Calculated properties

ZnP₂ (zinc diphosphide) in P4₁2₁2, (0 0 1) face, d_slab = 9.2 Å
functional: DFT-PBEsol
surface formation energy: 0.61 J m⁻²

Ge₃Si₇ in Imm2
functional: DFT-PBEsol
formation enthalpy: 0.01 eV atom⁻¹

rutile VO2 in P42/mnm, N substituting for O, 1 in 16
functional: DFT-PBEsol
lattice parameter along the a axis: 4.544 Å
c-axis lattice parameter: 2.802 Å
mean distance between the dopant and its 3 nearest neighbours: 1.850 Å
change in cell volume per atom: 0.143 %

quartz-type beryllium fluoride in P3₁21, Li incorporated on the Be sublattice, 5.56% Li doping
functional: DFT-PBE
theoretical largest energy gap near the Fermi level: 8.021 eV
theoretical ε(lowest unoccupied) − ε(highest occupied): 0.029 eV